{"formula": "interstitial H near the interface of amorphous SiO2 on amorphous InGaZnO4 (model 2)", "case": "0.4 Å into the amorphous SiO2 from interface 2, bonded to 1 O at charge +1, bonded to 1 Zn at charge -1", "xc": "TASK", "remark": "one site in one model; one charge is only metastable; the H stays a proton, with its electrons on the stack's own atoms; its depth differs with its charge; the same calculation in HSE06 missed its lab check", "transition level above valence band of amorphous InGaZnO4 (+1/0) [eV]": 3.68}
{"formula": "near-interfacial V_O in an amorphous Al2O3/InGaZnO4 bilayer, both layers amorphous", "case": "d = 6.6 Å from interface 2 into a-InGaZnO4, first shell 2 Ga / 1 In / 1 Zn", "xc": "DFT-HSE06", "remark": "one site in one model; a metastable level; the glass itself may hold the carrier; includes a wider rearrangement of the stack; not converged with the cell's size; this method missed its lab check", "transition level above valence band of amorphous InGaZnO4 (+1/0) [eV]": 2.25, "transition level below conduction band of amorphous InGaZnO4 (+1/0) [eV]": 0.37, "transition level above valence band of amorphous Al2O3 (+1/0) [eV]": 2.19, "transition level below conduction band of amorphous Al2O3 (+1/0) [eV]": 3.25}